Simulation summary

Within rSCAN, Na2CdBr4 (space group No. 65) (uniaxial strain ε = -2.25% along [001]) (remark: doubtful) is found to have a hole mass (harmonic mean over directions) of 1.596 m_e.
Within DFT-PBEsol, CdSc4Sb4Se (space group No. 160) (in the CdAl4Sb4Se lattice) is found to have a hole mass (harmonic mean over directions) of 1.468 m_e.
gamma-glycine (C2H5NO2) (space group No. 144) (at 1 gigapascals) was studied in HSE06+D3 (remark: doubtful), where its hole mass (harmonic mean over directions) equals 5.178 m_e.
Within DFT-r2SCAN, Sc2AsSbO8 (space group No. 65) is found to have a hole mass (harmonic mean over directions) of 1.826 m_e, a shear modulus (Hill average) of 107.1 GPa, a Young's modulus (Hill average) of 272.8 GPa, a Poisson's ratio (Hill average) of 0.274 and a longitudinal speed of sound in a polycrystal of 8.204 km/s.
Within DFT-PBEsol, Zn4P6N12S (space group No. 217) (remark: doubtful) is found to have a hole mass (harmonic mean over directions) of 1.962 m_e.
Within DFT-r2SCAN, Ba4CuO5 (space group No. 87) (remark: doubtful) is found to have a hole mass (harmonic mean over directions) of 1.797 m_e.
Within DFT-r2SCAN, Rb3NbO8 (space group I-42m) (remark: doubtful) is found to have a hole mass (harmonic mean over directions) of 4.468 m_e.
Within HISS, C5H4N2O3S2 (space group No. 2) (remark: doubtful) is found to have a hole mass (harmonic mean over directions) of 1.957 m_e.
CH4N2Se (space group No. 113) was studied in r2SCAN+D4 (remark: doubtful), where its hole mass (harmonic mean over directions) equals 2.252 m_e.
Within DFT-PBEsol, BaSrBi4O12 (space group C2/m) (remark: doubtful) is found to have a hole mass (harmonic mean over directions) of 3.914 m_e.
ZrMo2O8 (space group P-3m1) (at 1.5 GPa) was studied in DFT (LDA), where its hole mass (harmonic mean over directions) equals 2.444 m_e.
Within DFT-PBEsol, Cu4InGaAl2S8 (space group No. 38) (uniaxial strain ε = +1% along [100]) is found to have a hole mass (harmonic mean over directions) of 0.424 m_e, an energy relative to the unstrained cell of 0.517 meV/atom and a uniaxial stress, positive in tension of 0.959 GPa.
Within DFT-r2SCAN, ZnTiN2 (space group No. 33) is found to have a hole mass (harmonic mean over directions) of 1.427 m_e.
Measurements on unstrained SiC (3C, F-43m) find a hole mass of 0.45 m_e. β-SiC (-1% equibiaxial strain in (111)) was studied in DFT-PBEsol, where its hole mass (harmonic mean over directions) equals 0.509 m_e, its energy relative to the unstrained cell equals 4.098 meV/atom and its mean in-plane stress, positive in tension equals -6.186 GPa.
Li2Ti7Nb6O30 (space group No. 143) (uniaxial strain ε = -3% along [1-100]) was studied in DFT-PBEsol (remark: doubtful: the cell isn't fully relaxed), where its hole mass (harmonic mean over directions) equals 2.772 m_e, its energy relative to the unstrained cell equals 5.050 meV/atom and its uniaxial stress, positive in tension equals -4.660 GPa.
AgZnGaS3 (space group Cm) (+1% biaxial strain in the (001) plane) was studied in mBJ (remark: doubtful), where its hole mass (harmonic mean over directions) equals 1.557 m_e.
Within DFT-r2SCAN, CsRbReO4 (space group No. 82) (remark: doubtful) is found to have a hole mass (harmonic mean over directions) of 7.853 m_e.
Within revTPSS, TiSi3O8 (space group No. 10) (+1% equibiaxial strain in (001)) is found to have a hole mass (harmonic mean over directions) of 1.493 m_e, an energy relative to the unstrained cell of 2.254 meV/atom and a mean in-plane stress, positive in tension of 4.717 GPa.
Hg3MgS4 (space group No. 38) was studied in SOGGA11, where its hole mass (harmonic mean over directions) equals 0.344 m_e, its shear modulus (Hill average) equals 19.28 GPa, its Young's modulus (Hill average) equals 50.03 GPa, its Poisson's ratio (Hill average) equals 0.298 and its longitudinal speed of sound in a polycrystal equals 3.432 km/s.
Within DFT-PBEsol, LiSeAsS (space group No. 8) (-1% equibiaxial strain in (100)) (remark: doubtful) is found to have a hole mass (harmonic mean over directions) of 0.217 m_e.
Pb7S5Se2 (space group No. 166) was studied in DFT-r2SCAN (remark: doubtful), where its hole mass (harmonic mean over directions) equals 0.148 m_e.
Within r2SCAN+rVV10, C6H12O6Re2S2 (space group No. 2) (at 8 gigapascals) (remark: doubtful) is found to have a hole mass (harmonic mean over directions) of 3.363 m_e.
SrCa3Po4 (space group Pm-3m) was studied in DFT-r2SCAN, where its hole mass (harmonic mean over directions) equals 0.270 m_e and its median energy of the optical transitions equals 4.801 eV.
Al4CO4 (space group No. 36) (shear strain of +6.75% between the [010] and [100] directions) was studied in DFT (LDA) (remark: doubtful), where its hole mass (harmonic mean over directions) equals 4.491 m_e.